DFT results

Sr3Au2Ge2 (C2/m, monoclinic)
functional: optPBE-vdW
remark: doubtful: it includes the strain energy of another functional's geometry
formation energy: -0.72 eV/atom

Mg2ScSn3, (100) surface slab, t_film ≈ 9 Å, surface ∥ parent {110}_tet, Cd replacing the outermost Mg
functional: HSE
WF: 4.09 eV

L12 Ni3Si, substitutional In impurity at the Ni site, 1 out of 24
functional: r²SCAN
density of states within about 0.4 eV of the Fermi energy: 0.498 states/eV per atom

Cs2SnCl6 (P-3m1, trigonal), (10-10)-oriented surface, 12.5 Å thick
functional: DFT-LDA
E_vac − E_CBM: 3.67 eV

AgZn2BO4 (I-42m)
functional: GGA-PBEsol
remark: doubtful
average ε_∞: 4.881
direction-averaged n(0): 2.209

Ca2LaN2 (R-3m, rhombohedral), neutral antisite La on the Ca sublattice, 35-atom supercell, elemental reference states
functional: rVV10
energy of formation: -0.55 eV

Pd5In2Ge (Pbam, orthorhombic)
functional: r²SCAN
unit-cell parameter a: 5.641 Å
lattice parameter b: 10.87 Å
unit-cell parameter c: 4.225 Å

Ge3Si11 (Cm, monoclinic)
functional: GGA-PBEsol
unit-cell parameter a: 16.91 Å
lattice parameter b: 3.885 Å
unit-cell parameter c: 9.500 Å

K2NaSbO4 (I-4, tetragonal), (100)-oriented surface, 15.3 Å thick
functional: HSE
E_vac − E_VBM: 7.17 eV

ordered FeSi0.25Ge0.75 (Im-3m, cubic)
functional: SCAN
density of states within about 0.4 eV of the Fermi energy: 0.318 states/eV per atom
mixing enthalpy with respect to Pm-3m FeSi and Pm-3m FeGe: 30.02 meV atom⁻¹

Na2Sb2Se3S (Pm, monoclinic)
functional: HSE
density: 4.608 g/cm3
mean NN distance: 2.768 Å
unit-cell parameter a: 7.106 Å
lattice parameter b: 4.066 Å
unit-cell parameter c: 7.353 Å
lattice parameter β (conventional cell): 108.7 deg

CsSnTe2S (P-1, triclinic), substitutional Sb impurity at the S site, 1 out of 6
functional: DFT-LDA
remark: doubtful: it includes the strain energy of another functional's geometry
energy of substitution: 1.90 eV

Pd9Au2Ag (P4/mmm, tetragonal), neutral Pd vacancy (site 4 of 4), 24-atom supercell, elemental reference states
functional: HSE
remark: doubtful: it includes the strain energy of another functional's geometry
energy of formation: 1.09 eV

NiBiTe (P3m1, trigonal), (11-20)-oriented surface, 4.0 Å thick
functional: DFT-LDA
WF: 4.81 eV

AlGaPbBr6 (R3, rhombohedral)
functional: DD-r2SCANH
calculated VBM–CBM gap: 4.53 eV

CaFAt, substitutional Lu impurity at the Ca site in a sheet, 1 out of 8
functional: r²SCAN
remark: doubtful
E_vac − E_VBM: 2.59 eV